Within HSE06, Y substituting for Al at the (01-12) twin boundary in corundum Al2O3 (q = 0, areal solute density of 1 per 0.98 nm²) (remark: not checked against measurements) is found to have a Rice-Wang change in the work of separation per solute atom (negative if embrittling) (solute at its most stable site on either fracture surface) of -1.22 eV.